DFT results

Crystal	Case	Theory	Remark	Initial-state O 1s binding-energy shift (relative to its element's mean in the defect-free film) [eV]
amorphous InGaZnO<sub>4</sub> with a low mass density of 5.24 g cm⁻³	O atom (neighbours Ga at 1.89 Å (which has 4 O), Ga at 1.94 Å (4 O), Zn at 2.03 Å (4 O), Zn at 2.10 Å (5 O)), undefected host, quenched structure no. 2	DFT (r2SCAN)	not checked against measurements; a learned potential made the glass	0.70